{"formula": "MnGaB", "sg": "Cmcm, #63", "xc": "r²SCAN", "volumetric mass density [g/cm³]": 6.86, "energy above the convex hull of competing phases [meV per atom]": 157, "cohesive energy (E_coh) [eV per atom]": 4.24, "electronic density of states at the Fermi level N(EF) [per eV per atom]": 0.27}
{"formula": "PbGeO4", "sg": "P2/c, #13", "xc": "r²SCAN", "average volume per atom [Å³/atom]": 11.3}
{"formula": "Ti3WO8", "sg": "Pm, #6", "xc": "r2SCAN+U", "ΔEf [eV per atom]": -2.95}
{"formula": "MgAuScSiS4", "sg": "C2/m, #12", "xc": "the learned potential PET-MAD, at its own relaxed structure and not DFT's", "V0 (MLIP-relaxed structure) [Å³/atom]": 24.54, "E_f (MLIP energies, MLIP-relaxed geometries) [eV per atom]": -1.176, "energy relative to competing phases from a machine-learning potential at its own optimized geometries [meV per atom]": 164}
{"formula": "Re3Si", "sg": "R-3c, #167", "case": "(11-23)-oriented surface", "xc": "GGA-PBEsol", "surface energy γ [J/m²]": 2.64}
{"formula": "Hf4MnCo3", "sg": "Im-3m, #229", "xc": "r2SCAN+rVV10", "B0 [GPa]": 162}
{"formula": "InAlSnO5", "sg": "P2/m, #10", "xc": "r2SCAN+rVV10", "volumetric mass density [g/cm³]": 5.69, "energy above the convex hull of competing phases [meV per atom]": 47, "cohesive energy (E_coh) [eV per atom]": 5.35}
{"formula": "MgF2", "sg": "Pbcn", "xc": "diffusion Monte Carlo on cohesion (with LDA's fixed nodes)", "atomisation energy per atom calculated with diffusion QMC [eV per atom]": 5.01, "expt.": "MgF2 (P42/mnm): cohesive energy = 4.91 eV per atom (heats of formation)"}